Computed values

At the Boltzmann equation in r²SCAN+rVV10, with Mo's mass set to 183.8 level, WMoS4 in Pmmn (temperature: 300, mass of: Mo, mass: 183.8) shows a mean lattice thermal conductivity at 300 K by the Boltzmann equation in r2SCAN, with one element's mass changed of 78.82 W/(m K), a lattice thermal conductivity in its best direction at 300 K by the Boltzmann equation in r2SCAN, with one element's mass changed of 119.78 W/(m K), a lattice thermal conductivity in its worst direction at 300 K by the Boltzmann equation in r2SCAN, with one element's mass changed of 2.09 W/(m K), a ratio of the best direction's lattice thermal conductivity to the worst's at 300 K by the Boltzmann equation in r2SCAN, with one element's mass changed of 57.19, a mean lattice thermal conductivity with one isotope of each element at 300 K by the Boltzmann equation in r2SCAN, with one element's mass changed of 129.80 W/(m K) and a mean width of the phonons, as a share of their frequency, at 300 K by the Boltzmann equation in r2SCAN, with one element's mass changed of 0.17 %.

According to r²SCAN+rVV10, Zr<sub>2</sub>Co<sub>2</sub>SnTe in Pmc2<sub>1</sub> has a formation energy of -0.4 eV/atom.

At the r2SCAN meta-GGA level, NaBaBr<sub>3</sub> in Pnma shows a formation energy of -2.2 eV/atom.

At the r²SCANh level, Sr<sub>3</sub>WO<sub>6</sub> (tristrontium tungstate) in P2<sub>1</sub>/c shows a theoretical band gap of 4.4 eV.

At the r2SCAN meta-GGA level, the (311) facet of Sc<sub>6</sub>Al<sub>2</sub>N in Fm-3m shows a work function of 3.4 eV.

According to phonons at Γ and the response to a field (r²SCAN), InGa<sub>12</sub>AlN<sub>14</sub> in R3 has a static permittivity, as AMSET was given it of 10.0 and a polar phonon's effective energy of 89 meV.

According to r2SCAN meta-GGA, Sr7CaTa6V2O24 in R32 (wavelength: 555, thickness: 200) has a contrast of the reflectance between polarisations at 555 nm of 1 points.

At the HSE06 hybrid DFT level, CeSn7O16 in P21/c shows a formation energy of -1.9 eV/atom.

At the r2SCAN meta-GGA level, Ca<sub>3</sub>Rh<sub>5</sub>In in P-3m1 (spin-orbit: if heavy) shows a logarithmic mean energy of the phonons that couple in r2SCAN, with any correction for spin-orbit coupling of 13.3 meV, a product of λ and the phonons' mean square energy in r2SCAN, with any correction for spin-orbit coupling of 75 meV² and a thermodynamic critical field at 0 K of 0 mT.

According to HSE06 hybrid DFT, SrCdSn2O6 in P-1 has a volume of 14 Å³/atom.

At the DFT (PBEsol) level, BePtS<sub>2</sub> in P4<sub>2</sub>/mmc shows a magnetic moment of 0.0 μB/atom.

At the strained cells' levels (r²SCAN, without spin-orbit coupling) level, Sn<sub>3</sub>O<sub>4</sub> (tritin tetroxide) in P4<sub>2</sub>/mbc (temperature: 900, bands: hse06, carriers: holes, doping: 19) shows a holes' deformation potential of 2.7 eV.